SCAN predicts that monoclinic tungsten diarsenide in C2/m (+0.5% biaxial strain in the (001) plane) has a mean density of states in a window of roughly ±0.2 eV centred on EF of 0.355 states/eV per atom. r2SCAN meta-GGA predicts that tetragonal Ca2Zn2OSe2F2 in I4/mmm has a volumetric mass density of 4.855 g/cm^3, a ⟨dNN⟩ of 2.323 Å, an a-axis lattice constant of 3.988 Å, a lattice constant c of 18.19 Å and an average Ca-site bond length (4 nearest neighbors) of 2.363 Å. HSE06 hybrid DFT predicts that cubic NaLi2Sb in Fm-3m has a calculated band gap of 1.22 eV. r2SCAN meta-GGA predicts that tetragonal Cs2SI4Br2 in I4/mmm (remark: doubtful) has a hole effective mass (harmonic mean over directions) of 0.741 m_e. DFT (PBEsol) gives gamma''-NbNi3 in I4/mmm (remark: without LO-TO splitting) a highest phonon wavenumber at q = 0 (without LO–TO splitting) of 245 1/cm. r2SCAN meta-GGA gives orthorhombic MnFeSi8 in Cmmm (remark: doubtful) a total magnetic moment per atom of 0.16 μ_B/atom. DFT (PBEsol) predicts that orthorhombic Pt3Au in Cmmm has an atomic volume of 15.5 Å³ per atom. MS-B86bl predicts that tetragonal PtCu2Al in P4/mmm has an atomic volume of 12.9 Å³ per atom. DFT (PBEsol) predicts that orthorhombic SrCaAg2Cu2Si4 in C222 (remark: without LO-TO splitting) has a highest phonon wavenumber at q = 0 (without LO–TO splitting) of 413 1/cm. rigid-ion Morse (force field) gives trigonal BaSr2ZrSn2O9 in P3m1 (remark: without LO-TO splitting) a highest phonon wavenumber at q = 0 (without LO–TO splitting) of 884 1/cm. r2SCAN meta-GGA predicts that CoN in F-43m (-1.5% uniaxial strain along [110]) has a volumetric mass density of 6.493 g/cm^3, a ⟨dNN⟩ of 1.818 Å, a smallest first-neighbour distance of nitrogen of 1.818 Å, a longest N–neighbour distance in the first coordination sphere of 1.828 Å and a mean ε_trans of 0.606 %. DFT (PBEsol) predicts that ZrTiHf2O8 in Immm has a Debye temperature ΘD from the average sound velocity of 545.7 K. DSH gives rhombohedral BeCdZn2S4 in R3m (+3% biaxial strain in the (0001) plane) a calculated lowest direct band-gap energy E_dir of 3.512 eV. PET-OMAD-S+D3(BJ) (machine-learned potential) gives tetragonal ordered Ga0.2Al0.8P in I-4 (+0.8% biaxial strain in the (001) plane) a ΔE vs. the undeformed cell of 0.902 meV atom⁻¹ and a mean in-plane normal stress in the tension-positive convention of 0.919 GPa. TASK gives tetragonal LuScCu2O2S2 in P4mm a CBM effective mass of 1.71 m_e. r2SCAN meta-GGA predicts that cubic ordered Sc0.75Al0.25N in Pm-3m (at 6 GPa) has a calculated band gap of 0.76 eV.